| compound | case | method | remark | result |
|---|---|---|---|---|
| gas-phase dissociative electron attachment e⁻ + GaMe3(thf) → GaMe3⁻ + THF | thf: tetrahydrofuran | PBE0-D3(BJ)//ωB97X-D3(BJ) | not checked against measurements | thermodynamic threshold (T = 0 K) 0.69 eV |
| (101)-oriented α-cristobalite SiO2 with 4.9 single surface silanol groups per square nanometer | etch step (*NH)SiF(CH3)2 + HCl(g) → *NH2 + SiClF(CH3)2(g) (HCl breaking the last Si-N back bond), 1.63 nm² slab model | HSE06-D3(BJ)//r2SCAN+rVV10 with a CCSD(T) cluster correction | r2SCAN+rVV10 missed its lab check on barriers; a higher saddle may lie on the way; the saddle covers only a later part of the step | ΔE‡ relative to the adsorbed reactants 0.73 eV; ΔETS vs. isolated reactants 0.27 eV |